Computed values

r²SCAN predicts that Hf4BC3 in Pm-3m (+2.4% uniaxial strain along [111], other dimensions held) has a calculated bandgap of 0.0 eV.
WC gives InGa₂Al₃N₆ in Amm2, no. 38 (remark: doubtful: it includes the strain energy of another functional's geometry) a formation energy of -0.8 eV atom⁻¹.